First-principles data

Crystal	Space group	Case	Functional	Remark	Result
gaseous WCp2	-	-	ωB97X-D3(BJ)	-	electric dipole moment 0.37 D
free-standing slab model of the anatase (I41/amd) TiO2 (001) surface containing 6 cation layers	-	2×2 cell, with 1 × (3 O replaced by 2 N) on each face per 57 Å² cell	r²SCAN+rVV10	not checked against measurements; these methods wrongly put other TiO2 phases below rutile	energy relative to the bulk rutile (P42/mnm) phase and free NH3 and H2O at 0 K 782.2 meV per cation; energy of the parent bulk crystal relative to bulk rutile (P42/mnm) -4.3 meV per cation
clean molybdenum (110) surface	-	reaction [C5H4N]* + Mo(cht)(CO)3 → [C5H4N]Mo(cht)(CO)2* + CO (Mo(cht)(CO)3 = tricarbonyl(cycloheptatriene)molybdenum) at a full inhibitor layer of pyridine (bound by pyridine → C5H4N* + ½ H2; 4.6 per nm²), 1.54 nm² supercell, gas pressure 10 Pa	transition-state theory on r²SCAN+rVV10	not checked against measurements; a higher saddle may lie on the way; from a constrained structure, not a true saddle; with estimated vibrations	log10 of the attempt frequency for reaction from the adsorbed state in s⁻¹ at 250 °C 10.3; log10 of the forward rate constant from the adsorbed state (s⁻¹) at 250 °C -29.8
OH-terminated amorphous InGaZnO4 (6.9 OH nm⁻²)	-	surface Ga atom (bonded to 3 O, and to F of the adsorbate; 1.3 Å below the adsorbate-free surface's top heavy atom) beside reacted F2 (split into F (on Ga and Zn) and F (on Ga)), coverage 0.86 × 10¹⁴ cm⁻²	HSE06 ΔSCF on r²SCAN+rVV10 geometries	its lab check passed, but had no case like this; one small patch, and a learned potential made the glass; the surface is metastable, as it has a lower form; its calibration, in a metal, may not carry over; other products may be lower	Ga 2p3/2 XPS binding energy referred to the vacuum level of the surface before adsorption and calibrated to a single measured peak 1122.67 eV
wurtzite AlN alloyed with Zn and Ge at 25% and 25% of the cation sites, respectively	-	unstressed single-domain crystal, disorder represented by a single Al24Zn12Ge12N48 quasirandom cell	DFT (LDA)	the same calculation in r2SCAN+rVV10 missed its lab check	d33 3.8 pm/V; d31 -1.9 pm/V; d15 -3.8 pm/V; clamped-film piezoelectric coefficient d33,f along c 2.74 pm/V
O-deficient, Al-doped monoclinic HfO2 (P21/c), 6.25% of cation sites holding Al and 1.56% of O sites empty for charge neutrality	-	ε_xx = ε_yy = +3% referred to the polar phase's (001) plane, this phase's own lowest-energy orientation, one SQS realization, Hf30Al2O63	DFT (LDA)	not checked against measurements	calculated energy band gap (counting any defect levels) 3.92 eV
TiSi(210) surface reaction SiHI2* → SiI2* + H* (Si-terminated slab, cell edges b < c < a)	-	-	harmonic transition-state theory on r²SCAN+rVV10//rev-vdW-DF2	the same calculation in rev-vdW-DF2 missed its lab check on barriers; a bond is so stretched that an adsorbate may be little more than its pieces; the barrier may be far too high, as the path may not begin at the reactant's lowest pose	log10(k_f/s⁻¹) at 200 °C 8.9; log10(k_f/s⁻¹) at 300 °C 9.7; log10(k_f/s⁻¹) at 400 °C 10.3; 300 °C reverse rate constant per site at unit coverages, log10(k/s⁻¹) 10.0
one Al atom on defect-free freestanding single-layer 1H-MoSe2	-	-	RPBE on r²SCAN+rVV10 geometries	the same calculation in r2SCAN+rVV10 missed its lab check	E_b at the lowest-energy site, relative to the free atom (positive = bound) 0.78 eV; energy at the penetration transition state, referenced to the free atom 1.41 eV
zinc-blende InAs	F-43m	interstitial Li, charge +1, no free-carrier scattering, 1e20 defects/cm³	PBEsol (partly with r²SCAN force constants) + T-matrix and Boltzmann transport	the same calculation in r2SCAN missed its lab check on dopants that give free carriers; the defect's scattering is probably a little low; the host's gap nearly or wholly closes in this functional	k_L (T = 200 K) 26.0 W m-1 K-1; k_L (T = 400 K) 12.0 W m-1 K-1; k_L (T = 600 K) 7.48 W m-1 K-1
rutile-type TiO2 with 1 Ge substituted for Ti per 8 formula units	-	(110) epilayer with -2% biaxial strain, sp. gr. C2/m	DFT (LDA)	not checked against measurements; for one orientation of the dopants	ΔE_strain relative to the unstrained structure 48.0 meV per formula unit; average in-plane normal stress (positive in tension) -13.2 GPa
F atom loss from gaseous GaF3(thf) upon electron attachment to leave GaF2(thf)⁻ as weakly associated fragments	-	thf: tetrahydrofuran	PBE0-D3(BJ)//ωB97X-D3(BJ)	not checked against measurements	0 K thermochemical threshold energy 3.13 eV
beta-Si3N4 (0001) with 6.0 OH and 6.0 NH groups per nm²	-	reaction O-H* + Ru(acac)3 → O-Ru(acac)2* + Hacac (Ru(acac)3 = tris(acetylacetonato)ruthenium), 1.50 nm² supercell, gas pressure 10 Pa	transition-state theory on optB88-vdW//r²SCAN+rVV10	r2SCAN+rVV10 missed its lab check on sticking probabilities; a lower, reacted state exists; the saddle covers only part of the step; the slab has a lower form	Arrhenius activation energy referenced to the adsorbed state at 250 °C 0.99 eV; log10 of the forward rate constant from the adsorbed state (s⁻¹) at 250 °C 2.4; log10 of the reverse rate constant in s⁻¹ at 250 °C 3.9; log10 of the reaction probability at 250 °C -7.2
O vacancy near the interface of HfO2 on SiO2 on Si(001)	-	first SiO2/a-HfO2 interface (no. 2), 4.5 Å inside the HfO2, site coordination 3 Hf	hybrid DFT (HSE06)	one site in one model; this method missed its lab check	isotropic 177Hf hyperfine splitting constant of the atom bearing the most spin density, in the +1 charge state 351.5 MHz
Al2SiO5/GaN(0001) stack	-	O atom (bonded to 1 Si at 1.59 Å and 1 Al at 1.74 Å with an angle of 117°; 5.3 Å into the amorphous Al2SiO5 from the interface at the N face (000-1) of GaN) in a stack	hybrid DFT (HSE06)	one small model of the interface	IAO atomic charge of oxygen in the electronic ground state -0.93 e
w-aluminium nitride	-	C_{Al} center, charge 0, spin 1/2, about Cs symmetry, nucleus: Al with 4 N at 1.87 to 1.94 Å, 2.62 Å from the atom with the most spin, mean of 2 alike	PBEsol on HSE06 geometries	-	²⁷Al quadrupolar coupling constant 4.05 MHz; net spin within the atom's Voronoi cell 0.032 electrons
CH3CHNCH3 on the Sc/Si-terminated ScSi(010) surface (c < a < b setting)	-	-	detailed balance with unit sticking on optB88-vdW//rev-vdW-DF2	the same calculation in rev-vdW-DF2 missed its lab check on binding energies; the program warned about an electronic state	base-10 logarithm of the desorption rate constant in s⁻¹ at 200 °C -0.2; base-10 logarithm of the desorption rate constant in s⁻¹ at 300 °C 2.9; base-10 logarithm of the desorption rate constant in s⁻¹ at 400 °C 5.0
gas-phase reaction Hf(CH3)2Cp2 + SiCl(OSiH3)3 → Hf(CH3)Cp2Cl + Si(CH3)(OSiH3)3	-	second reactant: a molecular model of a chloride; surface modeled: silica	ωB97M-V//ωB97X-D3(BJ)	not checked against measurements	enthalpy change from reactants to products at 298 K -114.7 kJ mol⁻¹; ΔG of reaction at 100 °C and 1 bar -106.2 kJ mol⁻¹; ΔG of reaction at 200 °C and 1 bar -104.5 kJ mol⁻¹; ΔG of reaction at 300 °C and 1 bar -102.8 kJ mol⁻¹; ΔG of reaction at 400 °C and 1 bar -101.1 kJ mol⁻¹
Zr3Al	Pm-3m, no. 221	Al_{i} center	PBEsol + dilute-defect thermodynamics	not checked against measurements; a host atom left its site as it relaxed	effective defect formation energy in the stoichiometric compound at low temperature 4.09 eV
clean copper (111) surface	-	reaction Ru(EtCp)2 → Ru(EtCp)* + EtCp* (Ru(EtCp)2 = bis(ethylcyclopentadienyl)ruthenium) at a full inhibitor layer of aniline (bound by aniline → C6H6N* + ½ H2; 5.4 per nm²), 1.48 nm² supercell, gas pressure 10 Pa	transition-state theory on optB88-vdW//r²SCAN+rVV10	not checked against measurements; a surface atom is drawn up, over an unknown barrier; from a constrained structure, not a true saddle; the final products' energy is unknown; with estimated vibrations	common logarithm of the net per-site reaction rate in s⁻¹ at 150 °C, competition from other reactions ignored -32.7; common logarithm of the net per-site reaction rate in s⁻¹ at 250 °C, competition from other reactions ignored -26.5; common logarithm of the net per-site reaction rate in s⁻¹ at 350 °C, competition from other reactions ignored -22.3
diffusion of the N vacancy along the (10-12) twin boundary in WC-type TaN	-	-	RPBE	not checked against measurements	energy barrier to migration along [1-210] 2.23 eV; energy barrier to migration along [10-1-1] 3.52 eV; lowest-direction migration energy relative to bulk -1.54 eV; migration barrier in the easiest direction minus the bulk's, plus the segregation energy -3.26 eV
bond scission of adsorbed RuH(PF3)3 that gives RuH(PF3)2* and PF3* on the Al-terminated (100) surface of RuAl	-	-	r²SCAN+rVV10//rev-vdW-DF2	the same calculation in rev-vdW-DF2 missed its lab check; only an estimate, as no saddle converged	E_TS − E_IS, with the adsorbed reactant as initial state 0.85 eV
a free-standing (011) film of 8 cation layers cut from polar orthorhombic (Pca21) Hf0.5Zr0.5O2	-	polar axis c, Hf and Zr in alternate planes, at +3% biaxial strain, bare, faces named by its polarization as cut	r²SCAN+rVV10	not checked against measurements; the film left that phase as it relaxed, and what it became depends on the search	mean M–(μ_3-O) bond distance on the face with positive bound charge 2.18 angstrom; mean Bader charge of 3-coordinate oxygen at the positively polarised face -1.32 e
Ti-substituted Co(0001) with 25% Ti in the first atomic layer	-	-	RPBE	the added element's arrangement is assumed	WF 4.41 eV
anosovite-type tritantalum pentanitride	-	F_{N} center, Wyckoff position 8f, coordinated by 3 Ta at 2.01 Å on average, all Δμ = 0	r²SCAN with HSE06 band edges	not checked against measurements	formation energy with the Fermi level at midgap -3.99 eV; most stable charge state with the Fermi level at midgap 2 e